First-principles data

formula & case & functional & remark & result \\
\hline
OH-terminated amorphous HfO2 (6.7 nm⁻² initially) after OH-to-F exchange of 5.0 nm⁻² & 1.20 nm² slab cell & HSE06//r2SCAN+rVV10 & a rebuilt layer, which a real surface needn't reach; one patch of a glass that a learned potential made & shift of the vacuum level from the unmodified surface (against the potential deep in the slab) 1.46 eV \\
N2* → 2 N* on NH-precovered Ir(111) (3.9 NH/nm²) & slab cell with a surface area of 1.03 nm² & harmonic transition-state theory on RPBE//rev-vdW-DF2 & the layer rearranges into a lower form than its reference; the barrier may be far too high, as the path may not begin at the reactant's lowest pose; counts from the reactant's rearranged layer; the top may be too high, as its layer is in a higher form than the reactant's; the search may have missed a lower arrangement of the layer & log10 of the forward rate constant in s⁻¹ (200 °C) -21.4; log10 of the forward rate constant in s⁻¹ (300 °C) -15.6; log10 of the forward rate constant in s⁻¹ (400 °C) -11.5; log10 of the backward rate constant in s⁻¹ (300 °C, per site at unit coverages) -7.6 \\
bilayer of α-In2Se3-type In2S3 (fourfold side up) on α-In2Se3-type In2S3 (fourfold side down) in AbBcA CaBbC stacking & stacking listed bottom to top, anions in uppercase & rev-vdW-DF2 with spin-orbit coupling & not checked against measurements & calculated band gap 0.92 eV \\
amorphous InGaZnO4 with 6.9 OH per nm² & etch step HBr(g) → Br (held as an anion, near the surface but with no covalent bond to it) + H (on 1 O) (HBr splitting its H-Br bond, starting over Ga and O), 1.16 nm² cell & r2SCAN+rVV10 & one patch of a glass that a learned potential made; the surface is metastable, as it has a lower form & zero-point correction to the reaction energy (from the separated reactants to the product) 0.15 eV \\